Simulation summary

Compound; Space group; System; Method; Mean nearest-neighbour distance [Å]; Mean Pt-site bond distance (CN = 12) [Å]
WRuCoPt; Pmmm; at the lattice parameters of WRuCoNi; DFT (r2SCAN); 2.587; 2.605